the reaction CH3N(C)CH* → CH3NC* + CH* on Ru(0001)
functional: harmonic transition-state theory on rev-vdW-DF2
remark: this method missed its lab check on barriers
log10 of the forward rate constant in s⁻¹ (200 °C): 9.2
log10 of the forward rate constant in s⁻¹ (300 °C): 9.9
log10 of the forward rate constant in s⁻¹ (400 °C): 10.5
log10 of the backward rate constant in s⁻¹ (300 °C, per site at unit coverages): 2.3

the reaction Al(acac)* → Al* + acac* on Ni(111), acac: acetylacetonate
functional: harmonic transition-state theory on RPBE//rev-vdW-DF2
log10 of the forward rate constant in s⁻¹ (200 °C): -18.5
log10 of the forward rate constant in s⁻¹ (300 °C): -13.3
log10 of the forward rate constant in s⁻¹ (400 °C): -9.6
log10 of the backward rate constant in s⁻¹ (300 °C, per site at unit coverages): 10.5

reaction cyclo[C(CH2CH3)CH2CH2CHCH]* → EtCpH* + H* on Ir(111), EtCpH: 1-ethylcyclopentadiene
functional: harmonic transition-state theory on rev-vdW-DF2
remark: this method missed its lab check on barriers
log10 of the forward rate constant in s⁻¹ (200 °C): 10.1
log10 of the forward rate constant in s⁻¹ (300 °C): 10.6
log10 of the forward rate constant in s⁻¹ (400 °C): 10.9
log10 of the backward rate constant in s⁻¹ (300 °C, per site at unit coverages): 5.8

the reaction Mo(C2H5)F3* → Mo(C2H5)F2* + F* on Mo(110)
functional: harmonic transition-state theory on optB88-vdW//rev-vdW-DF2
remark: the same calculation in rev-vdW-DF2 missed its lab check on barriers; the saddle has no imaginary mode on a rigid slab
log10 of the forward rate constant in s⁻¹ (200 °C): 8.8
log10 of the forward rate constant in s⁻¹ (300 °C): 9.7
log10 of the forward rate constant in s⁻¹ (400 °C): 10.2
log10 of the backward rate constant in s⁻¹ (300 °C, per site at unit coverages): 8.8

the reaction Rh(acac)(CO)2* → Rh(CO)2* + acac* on Rh(111) precovered with 3.8 NH per nm², 1.57 nm² cell, acac: acetylacetonate
functional: harmonic transition-state theory on optB88-vdW//rev-vdW-DF2
remark: the same calculation in rev-vdW-DF2 missed its lab check on clean surfaces' barriers; may be too fast, as any rise to the separated fragments isn't counted
log10 of the forward rate constant in s⁻¹ (200 °C): 3.9
log10 of the forward rate constant in s⁻¹ (300 °C): 5.7
log10 of the forward rate constant in s⁻¹ (400 °C): 7.0
log10 of the reaction probability per collision from the gas (300 °C, if the layer doesn't block it): 0.0

F transfer from adsorbed SiHF to the Si/Ti-terminated C54-TiSi$_2$(131) surface (unit cell with a < b < c) to give SiH* and F*
functional: harmonic transition-state theory on r²SCAN+rVV10//rev-vdW-DF2
remark: the same calculation in rev-vdW-DF2 missed its lab check on barriers; the saddle is mainly another motion than the bond's breaking
log10 of the forward rate constant in s⁻¹ (200 °C): 10.7
log10 of the forward rate constant in s⁻¹ (300 °C): 11.0
log10 of the forward rate constant in s⁻¹ (400 °C): 11.3
log10 of the backward rate constant in s⁻¹ (300 °C, per site at unit coverages): 5.6

the reaction SiHF2* → SiF2* + H* on Ni/Si-terminated NiSi(010) (axes b < a < c)
functional: harmonic transition-state theory on rev-vdW-DF2
remark: this method missed its lab check on barriers
log10 of the forward rate constant in s⁻¹ (200 °C): 11.1
log10 of the forward rate constant in s⁻¹ (300 °C): 11.5
log10 of the forward rate constant in s⁻¹ (400 °C): 11.8
log10 of the backward rate constant in s⁻¹ (300 °C, per site at unit coverages): 8.0

splitting of surface-bound BHOCH(CH$_2$N(CH$_3$)$_2$)(CH$_3$) into surface-bound BOCH(CH$_2$N(CH$_3$)$_2$)(CH$_3$) and one hydrogen adatom on the (111) face of copper
functional: harmonic transition-state theory on rev-vdW-DF2
remark: this method missed its lab check on barriers
log10 of the forward rate constant in s⁻¹ (200 °C): 9.7
log10 of the forward rate constant in s⁻¹ (300 °C): 10.3
log10 of the forward rate constant in s⁻¹ (400 °C): 10.8
log10 of the backward rate constant in s⁻¹ (300 °C, per site at unit coverages): 10.2

SiHCl$_3$* dissociation into SiCl$_3$* and H* on the Si-terminated (112) surface of tetragonal MoSi$_2$ with 12.1 preadsorbed O atoms per nm², simulation cell of 1.24 nm² in the surface plane
functional: harmonic transition-state theory on r²SCAN+rVV10//rev-vdW-DF2
remark: the same calculation in rev-vdW-DF2 missed its lab check on clean surfaces' barriers; the surface itself rearranges; the layer has a lower arrangement that the search missed; may include a further rebuilding of the surface; only an estimate, as no saddle converged
log10 of the forward rate constant in s⁻¹ (200 °C): 2.5
log10 of the forward rate constant in s⁻¹ (300 °C): 4.1
log10 of the forward rate constant in s⁻¹ (400 °C): 5.3